Simulation summary

monoclinic Ga2O3, (1 0 0) face, 6.1 Å film | DFT-PBE | theoretical band gap: 2.1 eV; vs observed: bulk Ga2O3 (β, C2/m): optical gap 4.7 eV (single crystal, (100) face, UV transmission)